Simulation summary

crystal  space group  case  functional  rigid decohesion energy at an opening of 0.25 Å [J/m²]  rigid decohesion energy at an opening of 0.45 Å [J/m²]  rigid decohesion energy at an opening of 0.65 Å [J/m²]  rigid decohesion energy at an opening of 0.9 Å [J/m²]  rigid decohesion energy at an opening of 1.4 Å [J/m²]  rigid decohesion energy at an opening of 2.2 Å [J/m²]
Cu (copper)  Fm-3m  (111) cleavage with Sb replacing Cu atoms at the fracture plane, 1 Sb per 4 primitive in-plane unit cells (planar density 4.52 × 10¹⁴ cm⁻²), electrically neutral cell, fracture plane between layers initially 2.06 Å apart  DFT (r2SCAN)  0.187  0.469  0.760  1.083  1.531  1.849